Crystal & Symmetry & Method & Result \\
\hline
K4O(O2) & C2/m & r2SCAN+rVV10 & enthalpy of formation -1.21 eV per atom \\
orthorhombic NaAlH4 (sodium tetrahydroaluminate) & Cmc2_1 & DFT (r2SCAN) & magnetization M 0.00 μB/atom \\
orthorhombic Ga2AlSb3 & Imm2 & r2SCAN, of the electrons alone & refractive index 3.645; linear birefringence 0.017 \\
tetragonal MgPdAl & P4/nmm & DFT (r2SCAN) & cell volume per atom 17.4 Å^3/atom \\